Relaxed structures from a DFT study of interstitial B at the coincidence interface of Si-terminated CoSi2(111) with N-terminated wurtzite AlN(000-1)

They can include metastable forms and reference structures, such as a clean host or a free molecule. Learned potentials proposed many of the starting structures, and made any amorphous part.

A periodic cell (Al52BCo36N52Si72), relaxed in r2SCAN with the first 53 atoms held:
213
Lattice="11.2757 0 0 -5.6379 9.765 0 -1.1469 0.1713 22.6088" pbc="T T T"
Co 1.336 0.037 0.411
Co 5.09 0.062 0.425
Co 3.143 3.246 0.444
Co -0.554 3.274 0.433
Co -2.417 6.636 0.377
Co 5.113 6.554 0.401
Co 3.284 9.759 0.373
Co 6.971 3.286 0.582
Si -0.534 5.492 1.172
Si 3.195 5.456 1.185
Si 1.358 8.713 1.197
Si 5.07 2.213 1.343
Si 8.859 2.172 1.307
Si 6.989 5.485 1.274
Si 5.119 8.709 1.316
Si -2.42 8.757 1.317
Si 1.305 2.182 1.351
N 0.176 6.709 19.482
N 4.488 2.232 19.63
N 7.559 2.936 19.614
N -0.649 3.712 19.625
N 2.351 4.533 19.625
N 5.415 5.24 19.62
N -2.798 5.924 19.609
N 3.19 7.514 19.621
N -2.012 8.928 19.637
N 0.988 9.7 19.614
N 9.715 0.719 19.677
N 1.488 1.466 19.693
N -5.023 8.213 19.681
Al 6.229 1.706 20.177
Al 4.09 4 20.186
Al 7.144 4.7 20.184
Al -1.04 5.482 20.207
Al 1.856 6.281 20.202
Al -0.272 8.388 20.196
Al 3.259 0.918 20.273
Al -1.973 2.517 20.271
Al 1.117 3.248 20.291
Al 4.889 6.96 20.266
Al -3.301 7.631 20.295
Al 2.716 9.279 20.291
Al 0.179 0.21 20.4
Si 0.177 4.501 22.486
Si -5.459 7.832 22.547
Si 2.111 7.807 22.468
Si -1.71 7.852 22.473
Si -1.66 1.294 22.553
Si 2.057 1.276 22.568
Si 5.848 1.311 22.583
Si 3.943 4.515 22.59
Si -3.594 4.557 22.588
Co 0.189 6.721 22.59
Si 5.112 6.534 2.744
Si -2.406 6.564 2.745
Si 1.364 6.551 2.711
Si 3.26 9.771 2.747
Si 1.37 0.025 2.78
Si 5.097 0.033 2.774
Si 3.226 3.245 2.793
Si -0.512 3.254 2.777
Si 6.977 3.256 2.843
Co -0.484 5.471 3.44
Co 3.208 5.443 3.452
Co 6.98 5.467 3.521
Co 1.355 8.708 3.472
Co 8.885 2.144 3.559
Co 1.369 2.17 3.616
Co 5.095 2.157 3.648
Co -2.404 8.715 3.6
Co 5.145 8.695 3.554
Si -2.384 4.367 4.134
Si 3.242 7.615 4.24
Si 1.365 4.341 4.31
Si 5.096 4.362 4.295
Si -0.514 7.631 4.301
Si -0.498 1.079 4.365
Si 6.996 1.087 4.37
Si -4.269 7.618 4.359
Si 3.222 1.082 4.478
Si -0.464 5.426 5.724
Si 3.233 5.411 5.736
Si 8.915 2.095 5.81
Si 6.969 5.447 5.763
Si 1.373 8.726 5.783
Si 5.207 8.697 5.825
Si 1.398 2.127 5.903
Si 5.09 2.119 5.924
Si -2.382 8.706 5.885
Co -2.375 4.325 6.356
Co 3.267 7.613 6.498
Co 5.091 4.364 6.642
Co -0.446 7.599 6.637
Co -0.472 1.045 6.74
Co 1.399 4.334 6.691
Co -4.249 7.592 6.768
Co 7.061 1.058 6.854
Co 3.192 1.011 6.954
Si -0.548 3.266 7.121
Si 7.055 3.289 7.068
Si -2.356 6.434 7.052
Si 1.405 6.523 7.12
Si 5.082 6.522 7.125
Si 3.333 9.683 7.241
Si 3.221 3.233 7.376
Si -0.486 9.768 7.412
Si -4.325 9.7 7.708
Si -2.417 4.259 8.652
Si 3.128 7.256 8.735
Si 5.281 3.642 8.786
Si -1.169 7.644 8.808
Si -0.44 1.218 9.019
Si 1.361 4.837 8.976
Si 6.449 7.524 8.998
Si 7.667 0.594 9.167
Co 7.244 2.732 9.223
Co 4.919 5.811 9.236
Co -2.915 6.356 9.217
Co -0.393 3.491 9.316
Co 3.607 2.292 9.386
Co 0.877 6.931 9.35
Co -1.424 9.699 9.461
Si 6.927 4.872 10.18
Si -0.914 5.562 10.173
Si 5.608 1.588 10.268
Si 9.172 2.394 10.266
Si 3.604 4.291 10.336
Co -5.086 9.416 10.263
Si 1.441 2.883 10.37
Si -3.101 8.172 10.465
Co 2.556 8.576 10.455
Si 0.228 8.723 10.517
Si 2.569 0.776 10.595
Si 4.661 7.585 10.588
B 1.822 6.846 10.961
N 7.028 4.777 12.04
N -1.101 5.505 12.041
N 6.043 1.732 12.101
N 9.21 2.458 12.07
N 1.079 3.183 12.167
N 3.956 4.088 12.155
N -3.223 7.79 12.242
N 0.149 0.22 12.277
N 1.866 6.28 12.285
N 4.909 7.08 12.306
N -0.236 8.537 12.274
N 3.058 0.97 12.35
N 2.715 9.289 12.36
Al 7.429 2.98 12.599
Al -0.706 3.712 12.604
Al -2.874 5.988 12.632
Al 9.703 0.699 12.734
Al 4.354 2.285 12.742
Al 5.311 5.297 12.713
Al 2.26 4.506 12.816
Al 0.103 6.765 12.805
Al -5.008 8.298 12.81
Al 1.033 9.822 12.841
Al 1.354 1.452 12.911
Al 3.176 7.589 12.87
Al -1.97 9.041 12.859
N 7.5 2.984 14.542
N -0.718 3.73 14.543
N 4.45 2.266 14.649
N 5.348 5.244 14.622
N -2.883 5.973 14.562
N 9.7 0.751 14.661
N 2.292 4.501 14.68
N 0.133 6.745 14.673
N 3.187 7.505 14.738
N -5.027 8.241 14.706
N -2.009 9.005 14.721
N 0.997 9.79 14.714
N 1.423 1.496 14.765
Al 6.196 1.774 15.244
Al -2.027 2.491 15.194
Al 7.09 4.732 15.189
Al -1.167 5.46 15.195
Al 0.135 0.223 15.298
Al 3.171 0.996 15.288
Al 0.99 3.246 15.276
Al 4.044 4.01 15.256
Al 1.885 6.256 15.264
Al 4.937 6.998 15.265
Al -3.306 7.721 15.255
Al -0.281 8.514 15.271
Al 2.755 9.283 15.258
N 6.219 1.746 17.142
N -2.003 2.484 17.111
N 4.062 3.997 17.149
N 7.108 4.722 17.102
N -1.143 5.453 17.079
N 1.903 6.245 17.129
N -3.307 7.709 17.149
N -0.282 8.491 17.137
N 0.157 0.218 17.192
N 3.19 0.973 17.178
N 1.029 3.237 17.162
N 4.938 6.99 17.16
N 2.76 9.265 17.154
Al 0.154 6.724 17.639
Al 4.482 2.236 17.739
Al 7.545 2.972 17.716
Al -0.701 3.723 17.732
Al 2.324 4.505 17.735
Al 5.383 5.243 17.724
Al -2.853 5.961 17.715
Al 3.196 7.509 17.724
Al -2.017 8.969 17.74
Al 1.016 9.737 17.72
Al 9.704 0.731 17.769
Al 1.454 1.474 17.782
Al -5.035 8.232 17.776

A periodic cell (Al52BCo36N52Si72), relaxed in r2SCAN with the first 53 atoms held:
213
Lattice="11.2757 0 0 -5.6379 9.765 0 -1.1469 0.1713 22.6088" pbc="T T T"
Co 1.336 0.037 0.411
Co 5.09 0.062 0.425
Co 3.143 3.246 0.444
Co -0.554 3.274 0.433
Co -2.417 6.636 0.377
Co 5.113 6.554 0.401
Co 3.284 9.759 0.373
Co 6.971 3.286 0.582
Si -0.534 5.492 1.172
Si 3.195 5.456 1.185
Si 1.358 8.713 1.197
Si 5.07 2.213 1.343
Si 8.859 2.172 1.307
Si 6.989 5.485 1.274
Si 5.119 8.709 1.316
Si -2.42 8.757 1.317
Si 1.305 2.182 1.351
N 0.176 6.709 19.482
N 4.488 2.232 19.63
N 7.559 2.936 19.614
N -0.649 3.712 19.625
N 2.351 4.533 19.625
N 5.415 5.24 19.62
N -2.798 5.924 19.609
N 3.19 7.514 19.621
N -2.012 8.928 19.637
N 0.988 9.7 19.614
N 9.715 0.719 19.677
N 1.488 1.466 19.693
N -5.023 8.213 19.681
Al 6.229 1.706 20.177
Al 4.09 4 20.186
Al 7.144 4.7 20.184
Al -1.04 5.482 20.207
Al 1.856 6.281 20.202
Al -0.272 8.388 20.196
Al 3.259 0.918 20.273
Al -1.973 2.517 20.271
Al 1.117 3.248 20.291
Al 4.889 6.96 20.266
Al -3.301 7.631 20.295
Al 2.716 9.279 20.291
Al 0.179 0.21 20.4
Si 0.177 4.501 22.486
Si -5.459 7.832 22.547
Si 2.111 7.807 22.468
Si -1.71 7.852 22.473
Si -1.66 1.294 22.553
Si 2.057 1.276 22.568
Si 5.848 1.311 22.583
Si 3.943 4.515 22.59
Si -3.594 4.557 22.588
Co 0.189 6.721 22.59
Si 1.361 6.549 2.703
Si 5.118 6.537 2.737
Si -2.411 6.565 2.736
Si 3.249 9.771 2.748
Si 5.092 0.032 2.773
Si -0.523 3.247 2.771
Si 3.226 3.238 2.79
Si 6.977 3.262 2.841
Si -4.275 9.78 2.775
Co 3.22 5.442 3.428
Co -0.496 5.467 3.415
Co 6.985 5.477 3.523
Co 1.342 8.702 3.473
Co 8.875 2.147 3.558
Co 1.359 2.154 3.603
Co 5.097 2.159 3.639
Co -2.41 8.708 3.6
Co 5.135 8.694 3.551
Si -2.385 4.367 4.148
Si 1.358 4.346 4.228
Si 3.23 7.61 4.228
Si 5.105 4.364 4.28
Si -0.523 7.612 4.294
Si -0.517 1.078 4.362
Si 6.996 1.075 4.366
Si -4.279 7.628 4.368
Si 3.224 1.078 4.459
Si -0.479 5.407 5.691
Si 3.247 5.407 5.7
Si 8.893 2.107 5.811
Si 6.985 5.457 5.757
Si 1.344 8.695 5.793
Si 5.17 8.702 5.819
Si 1.374 2.091 5.88
Si 5.125 2.106 5.904
Si -2.389 8.69 5.875
Co -2.371 4.327 6.384
Co 1.405 4.308 6.521
Co 3.23 7.588 6.482
Co 5.139 4.378 6.624
Co -0.477 7.533 6.629
Co -0.53 1.047 6.731
Co 7.051 1.047 6.846
Co -4.28 7.626 6.8
Co 3.215 1.014 6.891
Si -0.515 3.264 7.135
Si 7.055 3.271 7.097
Si -2.401 6.434 7.082
Si 1.387 6.456 7.12
Si 5.061 6.543 7.098
Si 3.265 3.226 7.225
Si 3.293 9.651 7.235
Si -0.483 9.719 7.383
Si -4.33 9.814 7.634
Si -2.477 4.316 8.647
Si 3.142 7.16 8.695
Si 5.236 3.703 8.82
Si 1.697 4.352 8.798
Si -1.142 7.608 8.804
Si -0.524 1.374 8.97
Si -4.84 7.845 9.029
Si 7.634 0.545 9.2
Co 5.221 5.926 9.22
Co 7.219 2.741 9.265
Co -0.375 3.792 9.322
Co -3.072 6.438 9.255
Co 3.338 2.719 9.434
Co 0.866 6.496 9.405
Co -1.358 9.732 9.442
Si 5.561 1.644 10.266
Si 9.183 2.48 10.255
Si 6.967 4.83 10.272
Si -1.132 5.625 10.306
Co -5.002 9.76 10.313
Si 1.158 2.628 10.422
Co 2.487 8.392 10.375
Si 3.698 4.715 10.49
Si -3.085 8.307 10.478
Si 0.262 8.592 10.462
Si 2.762 0.921 10.63
Si 4.631 7.629 10.578
B 2.214 6.248 10.911
N 6.049 1.744 12.101
N 9.215 2.471 12.069
N 7.049 4.792 12.105
N -1.16 5.531 12.13
N 1.036 3.163 12.188
N 4.027 4.126 12.24
N -3.229 7.854 12.245
N -0.229 8.515 12.234
N 0.159 0.247 12.302
N 4.938 7.123 12.293
N 2.706 9.254 12.304
N 3.117 1.032 12.394
N 1.87 6.216 12.372
Al 7.441 2.982 12.622
Al 9.684 0.69 12.711
Al -0.726 3.725 12.654
Al -2.896 6.046 12.695
Al 4.409 2.335 12.802
Al 5.347 5.342 12.785
Al 0.146 6.762 12.799
Al -5.003 8.332 12.836
Al 1.034 9.805 12.803
Al 1.378 1.457 12.941
Al 2.278 4.461 12.851
Al 3.157 7.561 12.855
Al -1.94 9.066 12.867
N 9.694 0.75 14.648
N 7.508 2.992 14.56
N -0.72 3.736 14.576
N -2.89 6.001 14.602
N 4.474 2.279 14.692
N 2.3 4.47 14.718
N 5.363 5.27 14.672
N 0.138 6.75 14.68
N 3.194 7.505 14.734
N -5.024 8.257 14.722
N -1.996 9.017 14.727
N 1.002 9.79 14.69
N 1.434 1.495 14.789
Al -2.026 2.489 15.206
Al 7.1 4.741 15.219
Al -1.163 5.476 15.206
Al 2.755 9.279 15.25
Al 0.13 0.234 15.305
Al 3.186 1.005 15.305
Al 6.214 1.768 15.255
Al 0.991 3.242 15.301
Al 4.055 4.02 15.283
Al 1.891 6.247 15.253
Al 4.938 7.019 15.288
Al -3.302 7.744 15.276
Al -0.27 8.514 15.272
N 6.227 1.743 17.149
N -2.001 2.482 17.118
N 7.115 4.724 17.121
N -1.141 5.458 17.088
N 1.908 6.245 17.126
N -0.277 8.495 17.139
N 2.76 9.266 17.15
N 0.155 0.223 17.196
N 3.195 0.976 17.19
N 1.029 3.236 17.18
N 4.069 4.002 17.169
N 4.94 6.999 17.175
N -3.304 7.719 17.163
Al 0.161 6.726 17.638
Al 4.489 2.238 17.742
Al 7.55 2.971 17.722
Al -0.701 3.726 17.735
Al 2.326 4.507 17.737
Al 5.387 5.25 17.731
Al -2.849 5.968 17.72
Al 3.194 7.511 17.725
Al -2.01 8.974 17.745
Al 1.021 9.736 17.724
Al 9.703 0.731 17.772
Al 1.456 1.475 17.787
Al -5.034 8.24 17.783

A periodic cell (Al52BCo36N52Si72), relaxed in r2SCAN with the first 53 atoms held:
213
Lattice="11.2757 0 0 -5.6379 9.765 0 -1.1469 0.1713 22.6088" pbc="T T T"
Co 1.336 0.037 0.411
Co 5.09 0.062 0.425
Co 3.143 3.246 0.444
Co -0.554 3.274 0.433
Co -2.417 6.636 0.377
Co 5.113 6.554 0.401
Co 3.284 9.759 0.373
Co 6.971 3.286 0.582
Si -0.534 5.492 1.172
Si 3.195 5.456 1.185
Si 1.358 8.713 1.197
Si 5.07 2.213 1.343
Si 8.859 2.172 1.307
Si 6.989 5.485 1.274
Si 5.119 8.709 1.316
Si -2.42 8.757 1.317
Si 1.305 2.182 1.351
N 0.176 6.709 19.482
N 4.488 2.232 19.63
N 7.559 2.936 19.614
N -0.649 3.712 19.625
N 2.351 4.533 19.625
N 5.415 5.24 19.62
N -2.798 5.924 19.609
N 3.19 7.514 19.621
N -2.012 8.928 19.637
N 0.988 9.7 19.614
N 9.715 0.719 19.677
N 1.488 1.466 19.693
N -5.023 8.213 19.681
Al 6.229 1.706 20.177
Al 4.09 4 20.186
Al 7.144 4.7 20.184
Al -1.04 5.482 20.207
Al 1.856 6.281 20.202
Al -0.272 8.388 20.196
Al 3.259 0.918 20.273
Al -1.973 2.517 20.271
Al 1.117 3.248 20.291
Al 4.889 6.96 20.266
Al -3.301 7.631 20.295
Al 2.716 9.279 20.291
Al 0.179 0.21 20.4
Si 0.177 4.501 22.486
Si -5.459 7.832 22.547
Si 2.111 7.807 22.468
Si -1.71 7.852 22.473
Si -1.66 1.294 22.553
Si 2.057 1.276 22.568
Si 5.848 1.311 22.583
Si 3.943 4.515 22.59
Si -3.594 4.557 22.588
Co 0.189 6.721 22.59
Si -2.401 6.568 2.749
Si 1.369 6.56 2.723
Si 3.257 9.781 2.749
Si 1.359 0.044 2.795
Si 5.11 0.043 2.778
Si -0.51 3.263 2.778
Si 3.239 3.268 2.798
Si 6.986 3.266 2.846
Si 5.104 6.538 2.756
Co -0.478 5.468 3.438
Co 3.202 5.458 3.491
Co 6.983 5.471 3.517
Co 1.372 8.718 3.483
Co 1.383 2.208 3.627
Co 5.113 2.171 3.646
Co 8.889 2.155 3.566
Co -2.409 8.735 3.57
Co 5.117 8.7 3.564
Si -2.377 4.377 4.165
Si 5.095 4.379 4.316
Si -4.273 7.634 4.325
Si -0.515 7.64 4.259
Si 3.232 7.623 4.331
Si -0.49 1.097 4.35
Si 7.015 1.094 4.392
Si 1.365 4.371 4.374
Si 3.239 1.104 4.468
Si -0.454 5.469 5.741
Si 8.938 2.108 5.83
Si 3.195 5.46 5.809
Si 6.981 5.476 5.764
Si 1.398 8.738 5.815
Si 5.161 8.717 5.838
Si 1.448 2.204 5.913
Si 5.126 2.151 5.923
Si -2.374 8.742 5.858
Co -2.372 4.366 6.395
Co -0.464 7.629 6.525
Co 5.096 4.398 6.641
Co 3.223 7.629 6.645
Co -0.398 1.093 6.671
Co -4.25 7.642 6.672
Co 3.255 1.059 6.917
Co 7.125 1.065 6.887
Co 1.377 4.441 6.864
Si -0.547 3.289 7.11
Si 7.071 3.312 7.089
Si -2.343 6.496 7.071
Si 5.098 6.558 7.153
Si 3.234 3.276 7.392
Si 3.449 9.712 7.412
Si -0.44 9.756 7.383
Si 1.33 6.669 7.481
Si -4.231 9.709 7.648
Si -2.343 4.231 8.709
Si 5.296 3.658 8.784
Si -0.73 7.502 8.774
Si -4.596 7.394 8.891
Si -0.267 1.229 8.969
Si 3.183 7.397 8.979
Si 1.465 4.838 9.149
Si 7.548 0.657 9.165
Co 7.251 2.785 9.242
Co 4.989 5.805 9.244
Co -0.31 3.442 9.297
Co -2.646 6.354 9.272
Co 3.646 2.249 9.362
Co -1.391 9.588 9.411
Co 3.836 9.508 9.696
Co 1.183 6.866 10.008
Si 9.219 2.264 10.231
Si 6.99 4.923 10.155
Co -4.964 9.364 10.197
Si 5.599 1.58 10.28
Si 3.625 4.275 10.329
Si -0.793 5.5 10.287
Si 1.468 2.778 10.386
Si 4.969 7.583 10.512
Si -3.047 8.129 10.509
Si 2.674 0.732 10.611
Si 0.116 8.691 10.616
B 2.157 8.861 10.626
N 7.042 4.793 12.024
N 6.042 1.726 12.105
N 9.212 2.412 12.053
N 3.958 4.073 12.136
N -1.098 5.438 12.109
N 2.639 9.194 12.111
N 1.092 3.135 12.159
N 1.848 6.25 12.21
N 4.891 7.106 12.233
N 0.162 0.199 12.27
N -3.217 7.762 12.282
N 3.087 0.939 12.367
N -0.273 8.541 12.352
Al 7.439 2.982 12.564
Al -0.697 3.654 12.624
Al 9.687 0.64 12.655
Al 5.307 5.3 12.67
Al -2.851 5.962 12.665
Al 4.354 2.283 12.756
Al 2.24 4.539 12.771
Al 0.175 6.729 12.753
Al 3.1 7.472 12.775
Al -5.003 8.286 12.816
Al 1.002 9.818 12.848
Al 1.371 1.425 12.909
Al -1.987 9.015 12.921
N 7.497 2.975 14.521
N 9.668 0.702 14.593
N -0.717 3.691 14.553
N 5.341 5.241 14.59
N -2.885 5.956 14.584
N 4.451 2.252 14.656
N 2.292 4.476 14.661
N 0.126 6.729 14.663
N 3.178 7.502 14.668
N -5.034 8.221 14.703
N 1.017 9.775 14.703
N 1.421 1.472 14.764
N -2.02 8.992 14.766
Al 6.202 1.765 15.238
Al -2.036 2.458 15.169
Al 4.037 4.004 15.241
Al 7.082 4.72 15.18
Al -1.159 5.441 15.185
Al 1.877 6.239 15.221
Al 4.919 6.987 15.243
Al 0.121 0.204 15.276
Al 3.167 0.987 15.303
Al 0.997 3.229 15.269
Al -3.314 7.7 15.27
Al -0.278 8.485 15.262
Al 2.755 9.25 15.264
N 6.22 1.734 17.136
N -2.006 2.462 17.095
N 4.063 3.991 17.141
N 7.102 4.711 17.097
N -1.143 5.441 17.078
N 1.907 6.238 17.106
N 4.929 6.981 17.144
N -0.279 8.483 17.134
N 0.148 0.21 17.177
N 3.188 0.969 17.189
N 1.03 3.227 17.159
N -3.314 7.698 17.16
N 2.76 9.249 17.151
Al 0.158 6.713 17.631
Al 4.482 2.232 17.736
Al 7.545 2.962 17.71
Al -0.702 3.711 17.723
Al 2.323 4.5 17.726
Al 5.38 5.237 17.719
Al -2.853 5.949 17.712
Al 3.192 7.494 17.723
Al -2.017 8.96 17.736
Al 1.015 9.727 17.719
Al 9.702 0.72 17.769
Al 1.449 1.466 17.779
Al -5.043 8.224 17.771

A periodic cell (Al52BCo36N52Si72), relaxed in r2SCAN with the first 53 atoms held:
213
Lattice="11.2757 0 0 -5.6379 9.765 0 -1.1469 0.1713 22.6088" pbc="T T T"
Co 1.336 0.037 0.411
Co 5.09 0.062 0.425
Co 3.143 3.246 0.444
Co -0.554 3.274 0.433
Co -2.417 6.636 0.377
Co 5.113 6.554 0.401
Co 3.284 9.759 0.373
Co 6.971 3.286 0.582
Si -0.534 5.492 1.172
Si 3.195 5.456 1.185
Si 1.358 8.713 1.197
Si 5.07 2.213 1.343
Si 8.859 2.172 1.307
Si 6.989 5.485 1.274
Si 5.119 8.709 1.316
Si -2.42 8.757 1.317
Si 1.305 2.182 1.351
N 0.176 6.709 19.482
N 4.488 2.232 19.63
N 7.559 2.936 19.614
N -0.649 3.712 19.625
N 2.351 4.533 19.625
N 5.415 5.24 19.62
N -2.798 5.924 19.609
N 3.19 7.514 19.621
N -2.012 8.928 19.637
N 0.988 9.7 19.614
N 9.715 0.719 19.677
N 1.488 1.466 19.693
N -5.023 8.213 19.681
Al 6.229 1.706 20.177
Al 4.09 4 20.186
Al 7.144 4.7 20.184
Al -1.04 5.482 20.207
Al 1.856 6.281 20.202
Al -0.272 8.388 20.196
Al 3.259 0.918 20.273
Al -1.973 2.517 20.271
Al 1.117 3.248 20.291
Al 4.889 6.96 20.266
Al -3.301 7.631 20.295
Al 2.716 9.279 20.291
Al 0.179 0.21 20.4
Si 0.177 4.501 22.486
Si -5.459 7.832 22.547
Si 2.111 7.807 22.468
Si -1.71 7.852 22.473
Si -1.66 1.294 22.553
Si 2.057 1.276 22.568
Si 5.848 1.311 22.583
Si 3.943 4.515 22.59
Si -3.594 4.557 22.588
Co 0.189 6.721 22.59
Si -2.423 6.572 2.75
Si 1.342 6.56 2.728
Si 1.333 0.032 2.787
Si 5.088 0.049 2.775
Si 8.862 0.038 2.756
Si -0.544 3.28 2.775
Si 3.202 3.261 2.8
Si 6.98 3.291 2.844
Si 5.101 6.56 2.759
Co 3.2 5.465 3.445
Co -0.522 5.481 3.454
Co 6.977 5.488 3.545
Co 1.334 8.718 3.479
Co 1.313 2.173 3.625
Co 5.095 2.189 3.615
Co 8.867 2.192 3.587
Co -2.421 8.728 3.58
Co 5.081 8.732 3.581
Si -2.403 4.393 4.276
Si 1.335 4.375 4.292
Si 5.078 4.391 4.291
Si -0.537 7.644 4.314
Si 3.199 7.621 4.31
Si -4.315 7.663 4.341
Si -0.562 1.11 4.426
Si 3.209 1.122 4.406
Si 6.992 1.101 4.375
Si 3.197 5.446 5.735
Si -0.506 5.494 5.748
Si 8.874 2.213 5.842
Si 6.966 5.521 5.788
Si 1.346 8.716 5.794
Si 1.312 2.169 5.901
Si 5.118 2.189 5.865
Si -2.429 8.753 5.853
Si 5.029 8.773 5.869
Co 1.343 4.398 6.604
Co 5.093 4.41 6.626
Co -2.399 4.465 6.598
Co -0.508 7.642 6.649
Co 3.15 7.582 6.611
Co 3.227 1.124 6.75
Co -4.352 7.741 6.672
Co 7.074 1.094 6.813
Co -0.638 1.122 6.928
Si 7.015 3.327 7.123
Si -2.448 6.619 7.14
Si 5.046 6.571 7.138
Si -0.521 3.352 7.206
Si -0.521 9.808 7.248
Si 3.203 3.29 7.255
Si 1.333 0.108 7.392
Si 1.31 6.485 7.429
Si 3.181 9.574 7.561
Si 5.191 3.619 8.78
Si -2.359 3.816 8.834
Si -4.392 6.929 8.809
Si 1.397 4.201 8.854
Si -0.642 7.162 8.894
Si 3.198 7.158 8.868
Si 6.881 0.426 9.016
Si 10.557 0.49 9.178
Co 7.117 2.607 9.228
Co 5.047 5.758 9.208
Co -2.464 5.931 9.258
Co 3.335 2.526 9.426
Co -0.46 2.801 9.38
Co -1.087 9.427 9.418
Co -4.492 9.034 9.51
Co 1.415 6.235 10.053
Co 2.926 9.081 10.114
Si 7.005 4.757 10.157
Si 5.375 1.682 10.308
Si 8.936 1.881 10.341
Si -0.675 5.08 10.301
Si -2.772 7.872 10.342
Si 3.554 4.542 10.359
Si 5.015 7.677 10.361
Si 2.823 0.679 10.526
Si 0.574 8.37 10.502
Si 1.352 2.558 10.588
B 0.65 0.627 10.849
N 7.067 4.74 12.019
N 6.013 1.707 12.102
N 9.172 2.341 12.116
N 3.977 4.121 12.138
N -1.023 5.325 12.114
N 5.001 7.159 12.126
N 1.931 6.217 12.202
N -3.108 7.713 12.153
N -0.09 8.434 12.209
N 2.768 9.247 12.229
N 0.206 0.291 12.263
N 3.161 0.874 12.329
N 1.134 3.15 12.281
Al 7.423 2.945 12.608
Al 5.354 5.332 12.637
Al -2.793 5.901 12.612
Al -0.695 3.566 12.696
Al 0.243 6.647 12.747
Al 3.183 7.512 12.704
Al -4.898 8.285 12.737
Al 9.702 0.644 12.791
Al 4.367 2.293 12.765
Al 2.291 4.535 12.836
Al -1.841 8.948 12.806
Al 1.082 9.785 12.785
Al 1.496 1.436 12.975
N -2.845 5.939 14.546
N 7.517 2.959 14.55
N -0.695 3.656 14.603
N 5.381 5.25 14.569
N 0.171 6.699 14.648
N 3.229 7.48 14.636
N -4.973 8.237 14.633
N 9.739 0.698 14.678
N 4.474 2.253 14.656
N 2.329 4.468 14.705
N -1.948 8.962 14.679
N 1.044 9.759 14.668
N 1.488 1.451 14.8
Al 6.224 1.739 15.232
Al -2.017 2.445 15.221
Al 4.081 4.009 15.249
Al 7.112 4.718 15.173
Al -1.127 5.424 15.185
Al 1.928 6.237 15.228
Al 4.966 6.995 15.216
Al -3.257 7.691 15.226
Al -0.228 8.463 15.243
Al 2.786 9.227 15.242
Al 0.18 0.191 15.312
Al 3.235 0.949 15.299
Al 1.035 3.214 15.296
N 6.237 1.722 17.132
N -1.993 2.457 17.125
N 4.091 3.989 17.145
N 7.123 4.711 17.091
N -1.123 5.436 17.076
N 1.93 6.238 17.109
N 4.959 6.986 17.125
N -3.287 7.696 17.127
N -0.258 8.472 17.117
N 2.776 9.239 17.139
N 0.179 0.198 17.194
N 3.22 0.949 17.182
N 1.052 3.216 17.176
Al 0.178 6.707 17.631
Al 4.504 2.225 17.737
Al 7.554 2.958 17.715
Al -0.685 3.706 17.731
Al 2.345 4.497 17.728
Al 5.401 5.24 17.718
Al -2.834 5.947 17.708
Al 3.216 7.493 17.721
Al -1.992 8.947 17.738
Al 1.033 9.717 17.717
Al 9.718 0.709 17.771
Al 1.479 1.457 17.785
Al -5.014 8.215 17.775
